[r2SCAN] epsilon-cobalt monosilicide: formation energy per atom = -0.48 eV atom⁻¹; vs experiment: formation enthalpy = -24 kcal/mol (FeSi type)
[r2SCAN] Ba12PtAu6 (R-3): formation energy per atom = -0.62 eV atom⁻¹
[r2SCAN] Hf2ZrO (Cc): formation energy per atom = -1.48 eV atom⁻¹
[r²SCANh] AgPS (Pnma): formation energy per atom = -0.18 eV atom⁻¹
[r2SCAN] ScGaO3 (P63/mmc): formation energy per atom = -2.96 eV atom⁻¹
[r2SCAN] Ta3Re (Fm-3m): formation energy per atom = -0.25 eV atom⁻¹
[r2SCAN] MgScCrS4 (Imma): formation energy per atom = -1.63 eV atom⁻¹
[r2SCAN] ScZn2Ge (P4/mmm): formation energy per atom = -0.44 eV atom⁻¹
[r²SCAN+U] zircon-type erbium vanadate: formation energy per atom = -3.25 eV atom⁻¹
[r²SCAN+rVV10] SrIn12O19 (P63/mmc): formation energy per atom = -1.92 eV atom⁻¹
[r2SCAN] W3TeO12 (P1): formation energy per atom = -1.95 eV atom⁻¹
[vdW-DF-cx] CdI2-type rhodium ditelluride: formation energy per atom = -0.38 eV atom⁻¹
[r²SCAN+rVV10] Fe5Al6 (I4/mmm): formation energy per atom = -0.19 eV atom⁻¹
[r2SCAN] rock-salt lanthanum monobismuthide, treated as non-magnetic: formation energy per atom = -1.31 eV atom⁻¹; vs experiment: LaBi (NaCl type, Fm-3m): formation enthalpy = -53 kcal/mol
[r²SCAN+rVV10] CaY2Te3 (P-3m1): formation energy per atom = -1.68 eV atom⁻¹
[r2SCAN] Sc6GeSe5 (C2/m): formation energy per atom = -1.72 eV atom⁻¹
[r²SCAN+rVV10] Pr3SnN (Pm-3m): formation energy per atom = -1.11 eV atom⁻¹
[r2SCAN] LaHfPd6 (Fm-3m): formation energy per atom = -0.83 eV atom⁻¹
[r2SCAN] actinium oxychloride (P4/nmm): formation energy per atom = -3.52 eV atom⁻¹
[r2SCAN] TcSi (P213): formation energy per atom = -0.52 eV atom⁻¹
[r2SCAN] K2BaCdP2 (Pmc21): formation energy per atom = -0.71 eV atom⁻¹
[r2SCAN] scheelite-type thallous perrhenate: formation energy per atom = -1.66 eV atom⁻¹
[r2SCAN] Hf4SiN2 (Cmcm): formation energy per atom = -1.35 eV atom⁻¹
[r²SCAN+U] Sr2Ti3O8 (C2/m): formation energy per atom = -3.39 eV atom⁻¹
[r2SCAN] ThTaN3 (Pnma): formation energy per atom = -1.71 eV atom⁻¹
[r2SCAN] Nb6PdGa (Pm-3): formation energy per atom = -0.20 eV atom⁻¹
[r2SCAN] Na2MnCo2 (Immm): formation energy per atom = 0.57 eV atom⁻¹
[r2SCAN] AuAlSiO4 (R3c): formation energy per atom = -2.26 eV atom⁻¹
[HSE06+D3] YInS3 (Cmc21): formation energy per atom = -1.52 eV atom⁻¹
[r2SCAN] Co6Si2B (P-62m): formation energy per atom = -0.24 eV atom⁻¹
[r2SCAN] Sc2Pt3Al5 (Cmc21): formation energy per atom = -1.06 eV atom⁻¹
[r2SCAN] Ti2ZnB2 (Cmmm): formation energy per atom = -0.78 eV atom⁻¹